| formula | case | method | remark | energy change on moving the solute from a substitutional site in bulk W to the segregation site [eV] |
|---|---|---|---|---|
| ruthenium at the Σ9 (114)[1-10] symmetric tilt grain boundary in bcc tungsten | W substitutional site, 2.1 Å off the boundary plane, 1 solute/0.85 nm² | DFT (r2SCAN) | this method missed its lab check | -0.99 |